Simulation summary

WC gives Ba3S2Te [P-3m1] a hole mass (harmonic mean over directions) of 0.577 m_e.